Within PET-OMAD-S (machine-learned potential), TaVC2 [P4/mmm] is found to have a volume per atom of 10.0 Å³/atom.